1. lanthanum rhodium silicide (La$_{4}$RhSi$_{3}$) in Pmm2: DFT-r2SCAN volume dependence of the magnetic moment, ∂ln m/∂ln V 5.45, bulk modulus under hydrostatic loading 60.3 GPa
2. V8Fe in I4/mmm: DFT-r2SCAN volume dependence of the magnetic moment, ∂ln m/∂ln V 5.86, bulk modulus under hydrostatic loading 170 GPa